Crystal	Space group	Case	Functional	Result
Co3PtAl4	R3	-	r2SCAN+rVV10	total magnetic moment per atom 0.3 μB/atom
La2NbO5	I4/m	neutral lanthanum-on-niobium antisite defect, 32-atom cell, μi = μi(pure element)	SevenNet-l3i5 (machine-learned potential)	E_f -0.3 eV
Rh2ZnIn2	P4/mbm	(100) surface, 13.0 Å film	r2SCAN+SOC	work function 4.3 eV
Sn8Si7C	P1	silicon-site gallium (site 7 of 7), substitution level 1/14	DFT (PBEsol)	average DOS within approximately ±0.4 eV of the Fermi level 0.169 states/eV per atom